Computed values

Crystal; Space group; System; Theory; Remark; Result; measured
tetragonal SiO2; I4_1/amd, no. 141; +4.5% biaxial strain in the (100) plane; non-SCC DFTB (tight binding); -; "total energy per atom referenced to zero strain 53.07 meV/atom; average in-plane normal stress (+ tensile, − compressive) 21.11 GPa"; -
TiSeTe; -; atomically thin sheet; GGA-PBEsol; -; work function 5.23 eV; -
fluorite-type ScH2; Fm-3m, no. 225; -; r²SCAN; -; E_f -0.76 eV/atom; formation enthalpy = -200 kJ/mol
cubic Co3Te4; Fd-3m, no. 227; +1% biaxial strain in the (001) plane; GGA-PBE; doubtful; "total energy per atom referenced to zero strain 1.439 meV/atom; spin polarisation of the electronic states near the Fermi level -10.89 %"; -
monoclinic Sr2Ca2Mn2O7; P2_1/c, no. 14; -; r²SCAN; -; calculated E_CBM − E_VBM over the mesh k-points only (may exceed the true Eg, taken as 0 if below 0.1 eV) 1.31 eV; -
orthorhombic Hf3SnO8; Pmm2, no. 25; -1% uniaxial strain along [100]; GGA-PBEsol; -; directionally averaged hole effective mass (harmonic mean) 1.374 m0; -
orthorhombic ordered Ta0.5Nb0.5P; Imm2, no. 44; -; GGA-PBE; -; B0 197 GPa; -
monoclinic NbOBr3; C2/m, no. 12; -; r²SCAN; doubtful; directionally averaged hole effective mass (harmonic mean) 1.017 m0; -